At the HSE06 ΔSCF on r2SCAN+rVV10 geometries level, a surface Ga atom (bonded to 3 O; 0.4 Å below the surface's top heavy atom; one of 4 alike) of bare β-Ga2O3(010) (remark: its lab check passed, but had no case like this; the surface is metastable, as it has a lower form) shows a Ga 2p3/2 binding energy shift relative to the substrate peak of 0.51 eV.

According to r2SCAN ΔSCF on r2SCAN+rVV10 geometries, a surface Ga atom (bonded to 3 N, and to N of the adsorbate; level with the adsorbate-free surface's top heavy atom; Ga-N 1.92 to 1.95 Å, Ga-adsorbate N 2.02 Å; one of 2 alike) beside the adsorbed product of the step Hf(NMe2)4 → Hf(NMe2)3* + NMe2* on bare (10-10) face of GaN (coverage 1.01 per nm²) (remark: its lab check passed, but had no case like this; the product may have lower forms) has a Ga 2p3/2 binding energy shift relative to the substrate peak of 0.52 eV, a ΔBE_initial(Ga 2p3/2) vs. substrate peak of 0.50 eV and a final-state contribution to the Ga 2p3/2 core-level shift relative to the substrate peak of 0.02 eV.

At the RPBE ΔSCF on r2SCAN+rVV10 geometries level, a Ga atom (bonded to 3 C, and to 3 Mo of the surface) of intact adsorbed GaEt3 on adsorbate-free Mo(110) (coverage 0.89 per nm²) (remark: not checked against measurements; at best metastable, as a reacted form is lower) shows a core-level Ga 2p3/2 binding-energy shift (relative to Ga bonded to 3 C in gaseous GaEt3, after adding the adsorbate-free surface's work function) of -2.17 eV.

According to PBEsol ΔSCF on r2SCAN+rVV10 geometries, a Ga atom (in C2H6Ga; bonded to 2 C, and to 2 O of the surface) of reacted GaMe3 (split into C2H6Ga (on O) and CH3 (on Ga)) on pristine am-InGaZnO4 surface (coverage 0.86 per nm²) (remark: not checked against measurements; one small patch, and a learned potential made the glass; other products may be lower) has a Ga 2p3/2 binding energy shift relative to Ga bonded to 3 C in gas-phase trimethylgallium of -0.27 eV.

According to r2SCAN ΔSCF on r2SCAN+rVV10 geometries, a Ga atom (in C2H5Ga; bonded to C, and to O and 2 Ir of the surface) of reacted GaEt3 (split into C2H5Ga (on Ir and O), C2H5 (on O) and C2H5 (on Ir)) on (111) surface of iridium with 25% of its fcc hollows occupied by oxygen in a 2×2 superstructure (coverage 0.98 per nm²) (remark: not checked against measurements; other products may be lower) has a core-level Ga 2p3/2 binding-energy shift (relative to Ga bonded to 3 C in gaseous GaEt3, after adding the adsorbate-free surface's work function) of -0.97 eV, an initial-state part of the Ga 2p3/2 shift (relative to Ga bonded to 3 C in gaseous GaEt3, after adding the adsorbate-free surface's work function) of 1.68 eV and a final-state (screening) part of the Ga 2p3/2 shift (relative to Ga bonded to 3 C in gaseous GaEt3, after adding the adsorbate-free surface's work function) of -2.65 eV.

At the PBEsol ΔSCF on r2SCAN+rVV10 geometries level, a surface Ga atom (bonded to 3 As, and to N of the adsorbate; 0.1 Å below the adsorbate-free surface's top heavy atom) beside the adsorbed product of the step SiMe3(NMe2) → SiMe3* + NMe2* on bare (110) face of GaAs (coverage 0.74 per nm²) (remark: its lab check passed, but had no case like this; the product may have lower forms) shows a Ga 2p3/2 binding energy shift relative to the substrate peak of -0.31 eV.

At the r2SCAN ΔSCF on r2SCAN+rVV10 geometries level, a Ga atom (bonded to 3 C, and to O of the surface) of intact adsorbed GaEt3 on pristine α-Al2O3(0001) (coverage 0.73 per nm²) (remark: not checked against measurements; at best metastable, as a reacted form is lower) shows a core-level Ga 2p3/2 binding-energy shift (relative to Ga bonded to 3 C in gaseous GaEt3) of -0.43 eV, an initial-state part of the Ga 2p3/2 shift (relative to Ga bonded to 3 C in gaseous GaEt3) of 0.47 eV and a final-state (screening) part of the Ga 2p3/2 shift (relative to Ga bonded to 3 C in gaseous GaEt3) of -0.90 eV.

At the RPBE ΔSCF on r2SCAN+rVV10 geometries level, a Ga atom (in C2H5Ga; bonded to C, and to 2 Ru and 2 Al of the surface) of reacted GaEt3 (split into C2H5Ga (on Al and Ru) and 2 × C2H5 (on Ru)) on bare (110) face of RuAl (coverage 1.00 per nm²) (remark: not checked against measurements; other products may be lower) shows a core-level Ga 2p3/2 binding-energy shift (relative to Ga bonded to 3 C in gaseous GaEt3, after adding the adsorbate-free surface's work function) of -2.03 eV.